Computed values

With r²SCAN+rVV10, we obtain for Ba-doped monoclinic ZrO2 (P21/c) with Ba on 3.12% of cation sites and charge-compensating vacancies on 1.56% of O sites (lattice-matched to the polar phase's (111) plane under +2% biaxial strain, own minimum-energy orientation, cation disorder from a single Zr31BaO63 SQS) a mean Bader charge of Ba of 1.53 e, a mean Bader charge of Zr of 2.67 e and a mean Bader charge of O of -1.34 e.
Calculations on the dissociation of adsorbed N2H4 into 2 adsorbed NH2 on Ru(0001) at a Cp precoverage of 1.9 nm⁻² (surface cell area 1.59 nm²) with r²SCAN+rVV10//rev-vdW-DF2 (remark: the same calculation in rev-vdW-DF2 missed its lab check on clean surfaces' barriers) yield an activation barrier from the adsorbed reactant of 0.42 eV and a reverse activation barrier from the separately adsorbed products of 2.43 eV.
Calculations on C–H bond cleavage in chemisorbed CH, leaving C and H adatoms on Mo(321) with harmonic transition-state theory on RPBE//rev-vdW-DF2 yield a log10 of the forward rate constant in s⁻¹ (200 °C) of 6.0, a log10 of the forward rate constant in s⁻¹ (300 °C) of 7.2, a log10 of the forward rate constant in s⁻¹ (400 °C) of 8.1 and a log10 of the backward rate constant in s⁻¹ (300 °C, per site at unit coverages) of 5.0.
Calculations on C on O's site next to Si on Hf's site in monoclinic HfO2 [P21/c] (in its lowest form at each charge) with hybrid DFT (HSE06) (remark: the supercell may bias an open shell's anisotropy; not checked against measurements) yield a change in formation energy at a hydrostatic volume change of -1.5% (charge +3, Fermi level at the valence band top) of 0 meV, a change in formation energy at a hydrostatic volume change of +1.5% (charge +3, Fermi level at the valence band top) of -50 meV, a change in formation energy at -2% biaxial strain in the (001) plane (charge +3, Fermi level at the valence band top) of -46 meV, a change in formation energy at +2% biaxial strain in the (001) plane (charge +3, Fermi level at the valence band top) of -207 meV, a change in formation energy at -1% strain under uniaxial stress along [100] (charge +3, Fermi level at the valence band top) of 17 meV and a change in formation energy at +1% strain under uniaxial stress along [100] (charge +3, Fermi level at the valence band top) of -30 meV.
With DFT (r2SCAN), we obtain for an H atom (of a hydroxyl; nearest O at 0.981 and 1.95 Å; its O has Ga at 1.88 Å (which has 4 O), Zn at 2.04 Å (4 O)) at interstitial H (charge +1; as a hydroxyl; nearest metals Ga at 2.3 Å, Zn at 2.4 Å, Ga at 2.7 Å, Zn at 2.9 Å and Ga at 3.6 Å) in amorphous indium gallium zinc oxide with an atomic ratio of In:Ga:Zn = 1:1:2 (remark: such values missed their lab check, which had only other elements; a learned potential made the glass) a quadrupole coupling C_Q of ²H of 0.246 MHz and a field-gradient asymmetry η of 0.13.
With r²SCAN+rVV10, we obtain for a (111) SrTiO3/CaTiO3 perovskite SL (2/2 cation-layer sequence, zero stress, sp. gr. P1) (remark: not checked against measurements) a share of O in the valence band edge of 0.96 and a share of Ti in the conduction band edge of 0.94.
With HSE06 ΔSCF on r²SCAN geometries, we obtain for the O atom (of those within 4 Å) whose 1s level changes most at an O vacancy holding one H (charge -1; with two electrons trapped on metals) in amorphous indium gallium zinc oxide with an atomic ratio of In:Ga:Zn = 5:1:3 (remark: not checked against measurements; a learned potential made the glass; most sites may ionize in a larger cell; most sites are probably less stable than at charge +1) a scatter (1σ) of the core-level O 1s binding-energy shift (over 6 sites) of 0.49 eV.
With hybrid DFT (HSE06), we obtain for Al on N's site in wurtzite AlN [P63mc] (charge +1, spin 3/2, about C3v symmetry, nucleus: Al with 4 N at 1.87 to 1.90 Å, 4.91 Å from the atom with the most spin, mean of 6 alike) a net spin on the atom (in its Voronoi cell) of 0.007 electrons, a net s spin on the atom (in its PAW sphere) of 0.002 electrons, a net p spin on the atom (in its PAW sphere) of 0.003 electrons and a net d spin on the atom (in its PAW sphere) of 0.001 electrons.
With RPBE on r²SCAN+rVV10 geometries, we obtain for (001)-oriented polar orthorhombic Hf0.5Zr0.5O2 (space group Pca2_1) between short-circuited titanium-terminated TiN(111) electrodes (8 cation planes thick, ordered alloy, rock-salt TiN strained to fit the film, abrupt single-domain model, polarization counted from cubic fluorite, with 1/6 O removed for each outermost cation at its top interface, polarized away from the top interface) (remark: not checked against measurements; the film became distorted at an interface) an out-of-plane electric field in the film (negative if it opposes the polarization) of -1.5 MV/cm.
Calculations on the gas-phase dissociation HiPr-amd⁺ → CH3CHNC(CH3)NHCH(CH3)2 + CH3⁺ (parent molecule: N,N'-diisopropylacetamidine) with ωB97M-V//ωB97X-D3(BJ) (remark: not checked against measurements) yield a dissociation energy at 0 K of 5.30 eV.
Calculations on a neutral H atom interacting with a neutral Ni atom in vacuum (lowest electronic state found, head-on collision, vs. center-of-mass energy) with scalar-relativistic Hartree-Fock (remark: not checked against measurements) yield a distance of closest approach (at 1 eV) of 1.163 Å, a distance of closest approach (at 3 eV) of 1.037 Å, a distance of closest approach (at 10 eV) of 0.819 Å, a distance of closest approach (at 30 eV) of 0.613 Å, a distance of closest approach (at 100 eV) of 0.4216 Å and a distance of closest approach (at 300 eV) of 0.2819 Å.
Calculations on the gas-phase dissociative ionization e⁻ + TiF(NMe2) → TiF⁺ + NMe2 + 2 e⁻ with r²SCAN-D4//ωB97X-D3(BJ) (remark: not checked against measurements) yield a thermochemical threshold energy at 0 K of 10.62 eV.
With LAK on r²SCAN geometries, we obtain for an O atom (bonded to 2 In, 1 Ga and 1 Zn; 3.38 Å from the defect) at interstitial H (charge -1; as a hydroxyl; nearest metals Zn at 2.2 Å, Zn at 2.4 Å, In at 2.8 Å, Ga at 2.9 Å and Zn at 3.1 Å) in InGaZnO4 (amorphous) (remark: such values missed their lab check; a learned potential made the glass; metals trap two of the electrons, and in HSE06 such forms are almost never as stable as charge +1; includes a lasting rearrangement of the glass) a quadrupole coupling C_Q of ¹⁷O of 3.36 MHz.
With B2GP-PLYP-D3(BJ)//ωB97X-D3(BJ), we obtain for the gas-phase dissociative electron attachment e⁻ + BCl2(acac) → BCl(acac) + Cl⁻ (acac: acetylacetonato) (remark: not checked against measurements) a thermochemical threshold energy at 0 K of -0.17 eV.
Calculations on off-center F on Si's site in TaSi2 [P6222] with RPBE (remark: not checked against measurements) yield a formation energy relative to that of F's most stable site (extreme Ta-rich limit, where a native defect costs no energy) of 0.00 eV, a formation energy relative to that of F's most stable site (extreme Si-rich limit, where a native defect costs no energy) of 2.35 eV and a formation energy relative to that of F's most stable site (chemical potentials midway between their two extremes) of 0.00 eV.
With PBE0-D3(BJ)//ωB97X-D3(BJ), we obtain for gaseous HfH(iPr)3 (name: hydridotriisopropylhafnium) (remark: not checked against measurements) a vertical ionization energy of 8.01 eV and an adiabatic ionization energy (the cation is rearranged) of 7.19 eV.
With PBE0-D3(BJ)//ωB97X-D3(BJ), we obtain for the gas-phase dissociative ionization e⁻ + n-C5H12 → CH3CH2CH2CH2CH2⁺ (rearranged) + H + 2 e⁻ (parent molecule: pentane) a thermochemical threshold energy at 0 K of 11.04 eV.
With DFT (r2SCAN), we obtain for an O atom (bonded to 1 In and 3 Zn at 1.95 to 2.22 Å) in amorphous In-Zn-O with In:Zn = 1:3 (defect-free quenched configuration #1) (remark: such values missed their lab check; a learned potential made the glass) a quadrupole coupling C_Q of ¹⁷O of 1.91 MHz and a field-gradient asymmetry η of 0.55.
Calculations on the fcc Rh(111) / MnP-type NiSi(010) junction (listed from the bottom up, matched at 23:5 surface cells, strained by up to 0.4%, each crystal's close-packed rows turned from the last one's by 3°) with DFT (r2SCAN) (remark: an idealized interface; a lower structure may exist) yield an interlayer spacing (between the lower Rh and the upper NiSi) of 2.02 Å, a shortest Rh-Si distance (between the lower Rh and the upper NiSi) of 2.28 Å and a shortest Rh-Ni distance (between the lower Rh and the upper NiSi) of 2.44 Å.
With PBE0-D3(BJ)//ωB97X-D3(BJ), we obtain for ion-pair production in the gas phase (e + NbOCl3 → NbOCl2⁺ + Cl⁻ + e) (remark: not checked against measurements) a thermochemical threshold energy at 0 K of 9.58 eV.
Calculations on the dissociation of Al(Me-amd)I* into AlI* and Me-amd* on Al/Rh-terminated RhAl(110) (Me-amd: N,N'-dimethylacetamidinate) with harmonic transition-state theory on RPBE//rev-vdW-DF2 (remark: a pose with a barely broken bond is lower; DFT didn't follow the whole path) yield a log10 of the forward rate constant in s⁻¹ (200 °C) of -1.4, a log10 of the forward rate constant in s⁻¹ (300 °C) of 0.6 and a log10 of the forward rate constant in s⁻¹ (400 °C) of 2.0.
With DFT (r2SCAN), we obtain for an In atom (bonded to 6 O; 2.82 Å from the defect) at interstitial H (charge -1; as a hydroxyl; nearest metals Zn at 2.6 Å, In at 2.7 Å, In at 2.8 Å, Zn at 2.9 Å and In at 3.1 Å) in amorphous In-Zn-O with In:Zn = 2:1 (remark: such values missed their lab check, which had only other elements; a learned potential made the glass; it may ionize in a larger cell; metals trap two of the electrons, and in HSE06 such forms are almost never as stable as charge +1; the sign means little, as η is near 1) a quadrupole coupling C_Q of ¹¹⁵In of 184 MHz and a field-gradient asymmetry η of 0.98.
Calculations on the gas-phase reaction SeF2 + H2O → SeF(OH) + HF with transition-state theory on ωB97M(2)//PBE0-D3(BJ) (remark: not checked against measurements; the barrier from the reactants' complex may be much higher) yield a log10 of the rate per molecule in s⁻¹ under 100 Pa of the co-reactant (200 °C) of -9.8, a log10 of the rate per molecule in s⁻¹ under 100 Pa of the co-reactant (300 °C) of -7.6 and a log10 of the rate per molecule in s⁻¹ under 100 Pa of the co-reactant (400 °C) of -6.1.
Calculations on CO2 adsorbed on Rh(211) with optB88-vdW//rev-vdW-DF2 (remark: the same calculation in rev-vdW-DF2 missed its lab check on binding energies) yield a harmonic free energy of adsorption at 10 Pa (200 °C) of 0.56 eV, a harmonic free energy of adsorption at 10 Pa (300 °C) of 0.81 eV and a harmonic free energy of adsorption at 10 Pa (400 °C) of 1.06 eV.